Calculated properties

The etch step (*Si)SiF3 + H2O(g) → *SiH + SiF3(OH)(g) (H2O breaking the last Si-Si back bond; once the site has reacted with 2 HF) on slab of Si(110) whose top-layer atoms are each capped with one H (1.25 nm² cell) was studied in rev-vdW-DF2//r2SCAN+rVV10 (remark: not checked against measurements), where its adsorption energy of the pre-reaction complex (negative if exothermic) equals -0.15 eV.
The reaction O-WF5* + AlHMe2 → O-WHF4* + AlMe2F (ligand swap with a co-reactant; following O-H* + WF6 → O-WF5* + HF; the grafted W is bonded to one O of the surface) on α-cristobalite SiO₂(101) terminated by 4.9 non-geminal single silanol groups per nm² (1.63 nm² cell) was studied in HSE06-D3(BJ)//r2SCAN+rVV10 (remark: not checked against measurements), where its precursor-state adsorption energy before reaction (negative = bound) equals -1.42 eV, its energy change on going from the separated reactants to the separated products equals -0.41 eV, its best-site reaction energy including product desorption, from separated reactants to separated products (best of the sites found) equals -0.36 eV, its E(adsorbed products) − E(separated reactants), before desorption equals -1.93 eV and its desorption energy of the volatile product equals 1.52 eV.